First-principles data

Ba2TiOF6 [Cc]; DFT-r2SCAN; Bader partial charge averaged over Ba sites: 1.74 e; Bader partial charge averaged over Ti sites: 2.43 e; Bader partial charge averaged over O sites: -1.13 e; Bader partial charge averaged over F sites: -0.79 e
Ho(OH)3 [P63/m]; DFT-r2SCAN; Bader partial charge averaged over Ho sites: 2.27 e; Bader partial charge averaged over O sites: -1.30 e; Bader partial charge averaged over H sites: 0.55 e
BaZn6Ga12 [R-3m]; DFT-r2SCAN; Bader partial charge averaged over Ba sites: 1.28 e; Bader partial charge averaged over Zn sites: -0.06 e; Bader partial charge averaged over Ga sites: -0.08 e
TaFeCoSn [F-43m]; DFT-r2SCAN; Bader partial charge averaged over Ta sites: 1.02 e; Bader partial charge averaged over Fe sites: -0.50 e; Bader partial charge averaged over Co sites: -0.54 e; Bader partial charge averaged over Sn sites: 0.02 e